{"formula": "CsNaK2I4", "sg": "#10", "xc": "MS-PBEl", "me* [m₀]": 0.39}
{"formula": "AlAsSiS", "sg": "#156", "xc": "GAM", "me* [m₀]": 0.56}
{"formula": "Sb3GaS3Se3", "sg": "R3", "xc": "PBEsol", "me* [m₀]": 0.62}
{"formula": "InPS3", "sg": "#71", "xc": "PBEsol", "remark": "doubtful", "me* [m₀]": 1.09}